First-principles data

Calculations on a cubic ZrB₁₂ (100)/orthorhombic InGaN₂ (010) [wurtzite (10-10)] junction with r2SCAN+rVV10 yield a shortest nearest-neighbour distance across the interface of 1.48 Å and an interface dipole potential of 0.835 eV.
Calculations on an orthorhombic Pd₂B (010)/cubic BaSnO₃ (100) junction with r2SCAN+rVV10 yield a shortest nearest-neighbour distance across the interface of 2.23 Å and an interface dipole potential of 0.0577 eV.
Calculations on a cubic BaMoO₃ (110)/pyrochlore Lu₂Sn₂O₇ (110) junction with r2SCAN+rVV10 yield a shortest nearest-neighbour distance across the interface of 1.95 Å and an interface dipole potential of -0.260 eV.
With r2SCAN+rVV10, we obtain for a tetragonal Nb₅Se₄ (100)/cubic NaCl (100) junction, fit 3 a shortest nearest-neighbour distance across the interface of 2.71 Å and an interface dipole potential of 0.611 eV.
Calculations on a hexagonal HfB₂ (101̄1)/cubic GaP (110) junction with r2SCAN+rVV10 yield a shortest nearest-neighbour distance across the interface of 1.95 Å and an interface dipole potential of -0.210 eV.
Calculations on a face-centered cubic Ac (110)/rhombohedral B (112̄0) junction with r2SCAN+rVV10 yield a shortest nearest-neighbour distance across the interface of 2.61 Å and an interface dipole potential of -0.916 eV.
With r2SCAN+rVV10, we obtain for a body-centered cubic W (110)/monoclinic As₂S₃ (010) junction a shortest nearest-neighbour distance across the interface of 2.37 Å and an interface dipole potential of -0.220 eV.
With r2SCAN+rVV10, we obtain for a tetragonal MoO₂ (100)/hexagonal AlN (112̄0) junction a shortest nearest-neighbour distance across the interface of 1.75 Å and an interface dipole potential of 1.70 eV.
Calculations on a B2 PrCd (100)/B1 KF (100) junction with r2SCAN+rVV10 yield a shortest nearest-neighbour distance across the interface of 2.62 Å and an interface dipole potential of 3.31 eV.
With r2SCAN+rVV10, we obtain for a hexagonal ScB₂ (101̄1)/cubic HfO₂ (111) junction a shortest nearest-neighbour distance across the interface of 1.46 Å and an interface dipole potential of 0.240 eV.
With r2SCAN+rVV10, we obtain for an orthorhombic NbB (010)/cubic Si (110) junction a shortest nearest-neighbour distance across the interface of 2.32 Å and an interface dipole potential of -1.12 eV.
Calculations on an orthorhombic Y₃Ge₄ (001)/cubic AlP (110) junction with r2SCAN+rVV10 yield a shortest nearest-neighbour distance across the interface of 2.52 Å and an interface dipole potential of -1.56 eV.
Calculations on a hexagonal AlB₂ (0001)/tetragonal SnO₂ (100) junction with r2SCAN+rVV10 yield a shortest nearest-neighbour distance across the interface of 1.79 Å and an interface dipole potential of -2.24 eV.
Calculations on Fm-3m Pt(100) on F-43m ZnTe(100) with r2SCAN+rVV10 yield a shortest nearest-neighbour distance across the interface of 2.48 Å and an interface dipole potential of -0.0625 eV.
With r2SCAN+rVV10, we obtain for an orthorhombic Hf₃AlN (001)/hexagonal GaN (112̄0) junction a shortest nearest-neighbour distance across the interface of 2.06 Å and an interface dipole potential of -0.462 eV.
With r2SCAN+rVV10, we obtain for a monoclinic AlNbO₄ (201̄)/trigonal SiO₂ (101̄0) junction a shortest nearest-neighbour distance across the interface of 1.63 Å.